Computed values

[r2SCAN+rVV10] AgSn2Te3 (Immm), (101) slab: workfunction = 4.7 eV
[the study of adsorption in HSE06 (starting from r2SCAN's structures)] Sr3AsP2 (P-62m), (10-10) slab: E_ads(O) from HSE06 = -0.39 eV, E_ads(S) from HSE06 = -1.58 eV, E_ads(O) − E_ads(S) (HSE06) = 1.20 eV
[the study of doping limits (r2SCAN+rVV10, against HSE06's band edges)] Sr4Sn2Se9 (Pbam): n-type Fermi-level limit below EC = 0.082 eV, p-type doping limit above the VBM = 0.20 eV
[r2SCAN meta-GGA] La4Bi2O (I4/mmm): B0 = 62 GPa